Computed values

compound & symmetry & experiment & method & result \\
\hline
ZrMnAl$_{5}$ & P4/mmm, #123 & - & DFT (r2SCAN) & net spin moment 0.00 μB/atom \\
CaRu2PN & Cmcm & - & DFT (r2SCAN) & principal EFG component V$_{zz}$ at the Ca site 0.89 ×10²¹ V/m²; Ca-site field-gradient asymmetry parameter 0.09; unsigned quadrupole coupling constant (QCC) of Ca 0.880 MHz; maximum calcium nuclear quadrupole resonance (NQR) frequency 0.188 MHz; principal EFG component V$_{zz}$ at the Ru site 6.26 ×10²¹ V/m²; Ru-site field-gradient asymmetry parameter 0.94 \\
α-MnO(OH) & - & MnO(OH) (manganite, P21/c): refractive index = 2.25 (at 589 nm), size of the birefringence = 0.29 (single crystal, at 589 nm) & r2SCAN+U shifted to the HSE06 gap & RI (long-wavelength limit) 2.05; high-frequency dielectric constant 4.20; 589 nm refractive index 2.13; long-wavelength birefringence 0.315; double refraction for 589 nm light 0.358; V$_{d}$ 16 \\
CaTiSn(PO$_{4}$)$_{3}$ & R3c, #161 & - & r2SCAN+U & size of the spin moment per titanium atom with spin-orbit interaction included 0.71 Bohr magnetons; total spin magnetic moment with spin-orbit coupling 1.00 μB per formula unit \\
NbMoRhPt & Pmmm, #47 & - & DFT (r2SCAN) & imaginary part of the dielectric constant due to interband transitions at 0.5 eV 43; imaginary part of the dielectric constant due to interband transitions at 0.75 eV 31; imaginary part of the dielectric constant due to interband transitions at 1 eV 35; imaginary part of the dielectric constant due to interband transitions at 1.25 eV 38; imaginary part of the dielectric constant due to interband transitions at 1.5 eV 39; imaginary part of the dielectric constant due to interband transitions at 2 eV 41 \\
FePd$_{3}$Pt$_{2}$ & Cmmm, #65 & - & DFT (r2SCAN) & imaginary part of the dielectric constant due to interband transitions at 0.5 eV 93; imaginary part of the dielectric constant due to interband transitions at 0.75 eV 67; imaginary part of the dielectric constant due to interband transitions at 1 eV 57; imaginary part of the dielectric constant due to interband transitions at 1.25 eV 51; imaginary part of the dielectric constant due to interband transitions at 1.5 eV 41; imaginary part of the dielectric constant due to interband transitions at 2 eV 26 \\
SrZrGe$_{2}$O$_{7}$ & C2, #5 & - & DFT (r2SCAN) & elastic stiffness C46 19.5 GPa \\
BaLaPd$_{2}$Zn$_{2}$ & P$\bar{3}$m1, #164 & - & DFT (r2SCAN) & principal EFG component V$_{zz}$ at the Ba site -7.86 ×10²¹ V/m²; Ba-site field-gradient asymmetry parameter 0.00; unsigned quadrupole coupling constant (QCC) of Ba 44.8 MHz; maximum barium nuclear quadrupole resonance (NQR) frequency 22.4 MHz; principal EFG component V$_{zz}$ at the La site 3.11 ×10²¹ V/m²; La-site field-gradient asymmetry parameter 0.00 \\